Relaxed structures from a DFT study of Ga on Co's site in Co (Fm-3m)

They can include metastable forms and reference structures, such as a clean host or a free molecule. Learned potentials proposed many of the starting structures, and made any amorphous part.

A periodic cell (Co107Ga, net moment 181.8 μB), relaxed in RPBE:
108
Lattice="0 -10.6665 0 -10.6665 0 0 0 0 -10.6665" pbc="T T T"
Co -5.337 -10.664 -8.894
Co -7.12 -8.888 -8.894
Co -3.555 -8.889 -8.894
Ga -0.004 -8.889 -8.894
Co -8.857 -7.075 -8.895
Co -5.337 -7.114 -8.894
Co -1.818 -7.075 -8.895
Co -7.116 -5.335 -8.894
Co -3.558 -5.335 -8.895
Co -0.004 -5.339 -8.895
Co -8.895 -3.556 -8.894
Co -5.337 -3.556 -8.894
Co -1.779 -3.556 -8.894
Co -7.117 -1.777 -8.895
Co -3.558 -1.777 -8.894
Co -0.002 -1.772 -8.893
Co -8.857 -0.037 -8.895
Co -1.818 -0.036 -8.895
Co -8.857 -8.889 -7.082
Co -5.337 -8.889 -7.119
Co -1.818 -8.89 -7.081
Co -7.109 -7.107 -7.112
Co -3.564 -7.108 -7.113
Co -0.005 -7.076 -7.081
Co -8.888 -5.329 -7.113
Co -5.337 -5.331 -7.116
Co -1.786 -5.329 -7.112
Co -7.112 -3.556 -7.117
Co -3.563 -3.556 -7.117
Co -0.004 -3.556 -7.119
Co -8.888 -1.783 -7.112
Co -5.337 -1.78 -7.117
Co -1.787 -1.781 -7.113
Co -7.112 -0.005 -7.112
Co -3.564 -0.004 -7.112
Co -0.004 -0.037 -7.081
Co -7.117 -8.889 -5.341
Co -3.558 -8.889 -5.34
Co -0.004 -8.889 -5.344
Co -8.888 -7.107 -5.334
Co -5.337 -7.111 -5.336
Co -1.786 -7.107 -5.335
Co -7.113 -5.331 -5.338
Co -3.561 -5.332 -5.337
Co -0.004 -5.335 -5.341
Co -8.893 -3.556 -5.337
Co -5.337 -3.556 -5.34
Co -1.782 -3.556 -5.336
Co -7.114 -1.78 -5.337
Co -3.561 -1.78 -5.337
Co -0.004 -1.776 -5.34
Co -8.888 -0.005 -5.334
Co -5.337 -0.001 -5.336
Co -1.787 -0.004 -5.334
Co -0.004 -10.664 -3.56
Co -8.895 -8.888 -3.56
Co -5.337 -8.889 -3.561
Co -1.78 -8.889 -3.561
Co -7.112 -7.111 -3.561
Co -3.562 -7.111 -3.561
Co -0.004 -7.114 -3.561
Co -8.892 -5.331 -3.561
Co -5.337 -5.335 -3.561
Co -1.782 -5.331 -3.561
Co -7.116 -3.556 -3.561
Co -3.558 -3.556 -3.561
Co -0.004 -3.556 -3.561
Co -8.892 -1.781 -3.561
Co -5.337 -1.777 -3.561
Co -1.782 -1.781 -3.561
Co -7.112 -0.001 -3.561
Co -3.563 0 -3.561
Co -7.116 -8.889 -1.782
Co -3.558 -8.889 -1.783
Co -0.004 -8.889 -1.779
Co -8.888 -7.106 -1.787
Co -5.337 -7.111 -1.787
Co -1.786 -7.107 -1.788
Co -7.113 -5.332 -1.785
Co -3.561 -5.332 -1.785
Co -0.004 -5.335 -1.782
Co -8.892 -3.556 -1.786
Co -5.337 -3.555 -1.782
Co -1.782 -3.555 -1.786
Co -7.113 -1.78 -1.785
Co -3.561 -1.779 -1.785
Co -0.004 -1.777 -1.782
Co -8.888 -0.006 -1.788
Co -5.337 0 -1.786
Co -1.786 -0.005 -1.789
Co -8.856 -8.889 -0.042
Co -5.337 -8.888 -0.004
Co -1.818 -8.889 -0.042
Co -7.11 -7.106 -0.011
Co -3.564 -7.106 -0.011
Co -0.004 -7.075 -0.042
Co -8.888 -5.329 -0.01
Co -5.337 -5.332 -0.006
Co -1.786 -5.329 -0.01
Co -7.112 -3.555 -0.006
Co -3.562 -3.555 -0.006
Co -0.004 -3.555 -0.003
Co -8.889 -1.782 -0.011
Co -5.337 -1.781 -0.006
Co -1.785 -1.782 -0.01
Co -7.11 -0.005 -0.011
Co -3.564 -0.005 -0.01
Co -0.004 -0.036 -0.042

A periodic cell (Co107Ga, net moment 180.4 μB), relaxed in RPBE:
108
Lattice="0 -10.6665 0 -10.6665 0 0 0 0 -10.6665" pbc="T T T"
Co -5.333 -8.889 -10.663
Co 0 -3.555 -10.663
Co -5.333 -10.663 -8.889
Co -7.118 -8.889 -8.889
Co -3.549 -8.889 -8.889
Ga 0 -8.889 -8.889
Co -8.853 -7.075 -8.889
Co -5.333 -7.114 -8.889
Co -1.813 -7.075 -8.889
Co -7.112 -5.334 -8.889
Co -3.554 -5.334 -8.889
Co 0 -5.34 -8.889
Co -8.892 -3.555 -8.889
Co -5.333 -3.555 -8.889
Co -1.774 -3.555 -8.889
Co -7.112 -1.777 -8.889
Co -3.554 -1.777 -8.889
Co 0 -1.771 -8.889
Co -8.853 -0.036 -8.889
Co -1.813 -0.036 -8.889
Co -8.853 -8.889 -7.075
Co -5.333 -8.889 -7.114
Co -1.813 -8.889 -7.075
Co -7.107 -7.106 -7.106
Co -3.559 -7.106 -7.106
Co 0 -7.075 -7.075
Co -8.884 -5.329 -7.106
Co -5.333 -5.33 -7.111
Co -1.783 -5.329 -7.106
Co -7.108 -3.555 -7.111
Co -3.559 -3.555 -7.111
Co 0 -3.555 -7.114
Co -8.884 -1.782 -7.106
Co -5.333 -1.781 -7.111
Co -1.783 -1.782 -7.106
Co -7.107 -0.005 -7.106
Co -3.559 -0.005 -7.106
Co 0 -0.036 -7.075
Co -7.112 -8.889 -5.334
Co -3.554 -8.889 -5.334
Co 0 -8.889 -5.34
Co -8.884 -7.106 -5.329
Co -5.333 -7.111 -5.33
Co -1.783 -7.106 -5.329
Co -7.109 -5.331 -5.331
Co -3.558 -5.331 -5.331
Co 0 -5.334 -5.334
Co -8.888 -3.555 -5.33
Co -5.333 -3.555 -5.335
Co -1.778 -3.555 -5.33
Co -7.109 -1.78 -5.331
Co -3.558 -1.78 -5.331
Co 0 -1.777 -5.334
Co -8.884 -0.005 -5.329
Co -5.333 0 -5.33
Co -1.783 -0.005 -5.329
Co 0 -10.663 -3.555
Co -8.892 -8.889 -3.555
Co -5.333 -8.889 -3.555
Co -1.774 -8.889 -3.555
Co -7.108 -7.111 -3.555
Co -3.559 -7.111 -3.555
Co 0 -7.114 -3.555
Co -8.888 -5.33 -3.555
Co -5.333 -5.335 -3.555
Co -1.778 -5.33 -3.555
Co -7.113 -3.555 -3.555
Co -3.554 -3.555 -3.555
Co 0 -3.555 -3.555
Co -8.888 -1.781 -3.555
Co -5.333 -1.776 -3.555
Co -1.778 -1.781 -3.555
Co -7.108 0 -3.555
Co -3.559 0 -3.555
Co -7.112 -8.889 -1.777
Co -3.554 -8.889 -1.777
Co 0 -8.889 -1.771
Co -8.884 -7.106 -1.782
Co -5.333 -7.111 -1.781
Co -1.783 -7.106 -1.782
Co -7.109 -5.331 -1.78
Co -3.558 -5.331 -1.78
Co 0 -5.334 -1.777
Co -8.888 -3.555 -1.781
Co -5.333 -3.555 -1.776
Co -1.778 -3.555 -1.781
Co -7.109 -1.78 -1.78
Co -3.558 -1.78 -1.78
Co 0 -1.777 -1.777
Co -8.884 -0.005 -1.782
Co -5.333 0 -1.781
Co -1.783 -0.005 -1.782
Co -8.853 -8.889 -0.036
Co -1.813 -8.889 -0.036
Co -7.107 -7.106 -0.005
Co -3.559 -7.106 -0.005
Co 0 -7.075 -0.036
Co -8.884 -5.329 -0.005
Co -5.333 -5.33 0
Co -1.783 -5.329 -0.005
Co -7.108 -3.555 0
Co -3.559 -3.555 0
Co -8.884 -1.782 -0.005
Co -5.333 -1.781 0
Co -1.783 -1.782 -0.005
Co -7.107 -0.005 -0.005
Co -3.559 -0.005 -0.005
Co 0 -0.036 -0.036

A periodic cell (Co107Ga, net moment 171.1 μB), relaxed in PBEsol:
108
Lattice="0 -10.3999 0 -10.3999 0 0 0 0 -10.3999" pbc="T T T"
Co -5.2 -8.667 -10.397
Co 0 -3.467 -10.397
Co -5.2 -10.397 -8.667
Co -6.939 -8.667 -8.667
Co -3.461 -8.667 -8.667
Ga 0 -8.667 -8.667
Co -8.634 -6.9 -8.667
Co -5.2 -6.936 -8.667
Co -1.766 -6.9 -8.667
Co -6.935 -5.201 -8.667
Co -3.465 -5.201 -8.667
Co 0 -5.206 -8.667
Co -8.669 -3.467 -8.667
Co -5.2 -3.467 -8.667
Co -1.731 -3.467 -8.667
Co -6.935 -1.732 -8.667
Co -3.465 -1.732 -8.667
Co 0 -1.727 -8.667
Co -8.634 -0.033 -8.667
Co -1.766 -0.033 -8.667
Co -8.634 -8.667 -6.9
Co -5.2 -8.667 -6.936
Co -1.766 -8.667 -6.9
Co -6.929 -6.929 -6.929
Co -3.471 -6.929 -6.929
Co 0 -6.9 -6.9
Co -8.663 -5.196 -6.929
Co -5.2 -5.197 -6.933
Co -1.737 -5.196 -6.929
Co -6.931 -3.467 -6.933
Co -3.469 -3.467 -6.933
Co 0 -3.467 -6.936
Co -8.663 -1.737 -6.929
Co -5.2 -1.736 -6.933
Co -1.737 -1.737 -6.929
Co -6.929 -0.004 -6.929
Co -3.471 -0.004 -6.929
Co 0 -0.033 -6.9
Co -6.935 -8.667 -5.201
Co -3.465 -8.667 -5.201
Co 0 -8.667 -5.206
Co -8.663 -6.929 -5.196
Co -5.2 -6.933 -5.197
Co -1.737 -6.929 -5.196
Co -6.931 -5.198 -5.198
Co -3.468 -5.198 -5.198
Co 0 -5.201 -5.201
Co -8.666 -3.467 -5.197
Co -5.2 -3.467 -5.202
Co -1.734 -3.467 -5.197
Co -6.931 -1.735 -5.198
Co -3.468 -1.735 -5.198
Co 0 -1.732 -5.201
Co -8.663 -0.004 -5.196
Co -5.2 0 -5.197
Co -1.737 -0.004 -5.196
Co 0 -10.397 -3.467
Co -8.669 -8.667 -3.467
Co -5.2 -8.667 -3.467
Co -1.731 -8.667 -3.467
Co -6.931 -6.933 -3.467
Co -3.469 -6.933 -3.467
Co 0 -6.936 -3.467
Co -8.666 -5.197 -3.467
Co -5.2 -5.202 -3.467
Co -1.734 -5.197 -3.467
Co -6.935 -3.467 -3.467
Co -3.465 -3.467 -3.467
Co 0 -3.467 -3.467
Co -8.666 -1.736 -3.467
Co -5.2 -1.731 -3.467
Co -1.734 -1.736 -3.467
Co -6.931 0 -3.467
Co -3.469 0 -3.467
Co -6.935 -8.667 -1.732
Co -3.465 -8.667 -1.732
Co 0 -8.667 -1.727
Co -8.663 -6.929 -1.737
Co -5.2 -6.933 -1.736
Co -1.737 -6.929 -1.737
Co -6.931 -5.198 -1.735
Co -3.468 -5.198 -1.735
Co 0 -5.201 -1.732
Co -8.666 -3.467 -1.736
Co -5.2 -3.467 -1.731
Co -1.734 -3.467 -1.736
Co -6.931 -1.735 -1.735
Co -3.468 -1.735 -1.735
Co 0 -1.732 -1.732
Co -8.663 -0.004 -1.737
Co -5.2 0 -1.736
Co -1.737 -0.004 -1.737
Co -8.634 -8.667 -0.033
Co -1.766 -8.667 -0.033
Co -6.929 -6.929 -0.004
Co -3.471 -6.929 -0.004
Co 0 -6.9 -0.033
Co -8.663 -5.196 -0.004
Co -5.2 -5.197 0
Co -1.737 -5.196 -0.004
Co -6.931 -3.467 0
Co -3.469 -3.467 0
Co -8.663 -1.737 -0.004
Co -5.2 -1.736 0
Co -1.737 -1.737 -0.004
Co -6.929 -0.004 -0.004
Co -3.471 -0.004 -0.004
Co 0 -0.033 -0.033
